Fe$_8$N(101) (#139), film 8.3 angstroms in thickness
functional: r2SCAN
near-Fermi-level density of states (DOS, window half-width ≈ 0.2 eV): 0.577 states/eV per atom
spin polarisation in the vicinity of the Fermi level: -50.12 %
maximum spin magnetic moment on a single atom: 3.091 μ_B

Zr$_4$CO (#30), point defect V$_{Zr}^{×}$ (next to 1 C and 2 O), 24 atoms per supercell
functional: HISS
near-Fermi-level density of states (DOS, window half-width ≈ 0.4 eV): 0.463 states/eV per atom

ZrYAs (#139)
functional: PBEsol
frequency of the lowest Γ-point optical mode (negative values denote imaginary frequencies): 104.0 cm-1

NaMgCuF6 (P312), neutral H interstitial, 27-atom cell, from the pure elements
functional: PBEsol
ΔE$_f$: -1.85 eV

ZrBrCl, point defect Se$_{Cl}$ in a sheet, x_Se = 8.33%
functional: HSE06
remark: doubtful: the step to a band edge, which was taken from another method's bands, may not hold here
VBM depth below vacuum: 4.89 eV

AuY$_5$Te$_4$, (001) slab, slab thickness of about 9 Å, indexed in the ordered cell, Y atoms nearest the surface replaced with In
functional: PBEsol
computed band gap: 0.00 eV

Zn$_7$S$_6$Te (#160), point defect V$_{S}^{×}$ (site 3 of 6), pure-element reservoirs, 42-atom supercell
functional: r2SCAN+D3(BJ)-ATM+SOC
remark: doubtful: it includes the strain energy of another functional's geometry
ΔE$_f$: 4.41 eV

Zn$_4$CuIr$_3$ (#139)
functional: r2SCAN
near-Fermi-level density of states (DOS, window half-width ≈ 0.2 eV): 0.367 states/eV per atom

CuMoZr$_2$ (#225), point defect W$_{Mo}$, site fraction 1/8
functional: PBEsol
near-Fermi-level density of states (DOS, window half-width ≈ 0.4 eV): 0.718 states/eV per atom

Nb$_2$HfC$_3$ (#164), point defect Ta$_{Nb}$, site fraction 1/8
functional: r2SCAN
energy of substitution: -0.15 eV

Pb3SSeTe (P3m1), As substituting for Se (site 2 of 2), 1 in 6
functional: r2SCAN+rVV10
remark: doubtful
total spin moment per cell: 0.000 μ_B
maximum spin magnetic moment on a single atom: 0.000 μ_B

NaCuCd4In2S8 (Amm2)
functional: r2SCAN
median optical excitation energy: 5.747 eV
NaCd$_2$InS$_4$–CuCd$_2$InS$_4$ mixing energy (Fmm2 endmembers as reference): 13.28 meV atom⁻¹